- 4H-CSi, chlorine–titanium complex (ClC–TiSi), 4H polytype, charge +2, spin 1/2, on the quasi-cubic site of C and the quasi-cubic site of Si, about Cs symmetry, nucleus: Si with 3 C at 1.82 to 1.83 Å and 1 Cl at 2.28 Å, 3.9 Å from the atom with the most spin, mean of 2 alike: r2SCAN on HSE06 geometries (remark: the isotropic part lacks core polarization) isotropic ²⁹Si hyperfine coupling a -15.1 MHz, axial ²⁹Si hyperfine coupling b (A∥ = a + 2b) -1.63 MHz